When Rb₂GeS₃ [C2/m, monoclinic] ((001) in-plane biaxial strain of +4.5%) is calculated with AM05, the elastic strain energy is 10.40 meV/atom and the average in-plane stress (tensile positive) is 1.019 GPa. We ran r²SCAN on Si₃CSn₂ [P3m1, trigonal] ((0001) in-plane biaxial strain of +3%) and found that its elastic strain energy is 20.68 meV/atom and its average in-plane stress (tensile positive) is 5.041 GPa. When cubic BaTiO₃ [Pm-3m, cubic] ((001) in-plane biaxial strain of +0.8%) is calculated with rigid-ion Morse (force field), the elastic strain energy is 1.038 meV/atom and the average in-plane stress (tensile positive) is 1.603 GPa. We ran PET-MAD-S 1.6 (machine-learned potential) on a 2D sheet of TiSnTaS₆ (biaxial strain ε_∥ = +2.4%) and found that its elastic strain energy is 9.535 meV/atom and its mean normal membrane stress (tension positive) is 1.571 N/m. When InSbTe₃ [R3m, rhombohedral] (+1% uniaxial strain parallel to [11-20]) is calculated with PBE+D3(BJ), the elastic strain energy is 0.419 meV/atom and the σ_uniaxial (tensile > 0) is 0.440 GPa. When CdGeO₃ [R-3c, rhombohedral] ((0001) in-plane biaxial strain of +2%) is calculated with MACE-MPA-0 (machine-learned potential), the elastic strain energy is 10.49 meV/atom and the average in-plane stress (tensile positive) is 7.532 GPa. We ran SevenNet-l3i5 (machine-learned potential) on NaCrN₂ [I-42d, tetragonal] ((001) in-plane biaxial strain of +1.6%) and found that its elastic strain energy is 1.579 meV/atom and its average in-plane stress (tensile positive) is 1.147 GPa. When TiSiGe [C2/m, monoclinic] ((001) in-plane biaxial strain of +1.2%) is calculated with PET-OMat-S (machine-learned potential), the elastic strain energy is 2.406 meV/atom and the average in-plane stress (tensile positive) is 2.037 GPa. We ran SevenNet-0 (machine-learned potential) on a 2D sheet of WS₂ (biaxial strain ε_∥ = +1%) and found that its elastic strain energy is 3.070 meV/atom and its mean normal membrane stress (tension positive) is 1.645 N/m. We ran GGA-PBEsol on W₃MoO₁₂ [P4, tetragonal] ((100) in-plane biaxial strain of -1.2%) and found that its elastic strain energy is 2.749 meV/atom and its average in-plane stress (tensile positive) is -2.474 GPa. When Zn₂HfSnO₆ [P2₁/c, monoclinic] ((010) in-plane biaxial strain of -3%) is calculated with MACE-MPA-0 (machine-learned potential), the elastic strain energy is 21.06 meV/atom and the average in-plane stress (tensile positive) is -10.03 GPa. We ran PET-OMat-S (machine-learned potential) on NaLiV₂O₆ [C2/c, monoclinic] ((001) in-plane biaxial strain of -1%) and found that its elastic strain energy is 0.399 meV/atom and its average in-plane stress (tensile positive) is -0.464 GPa.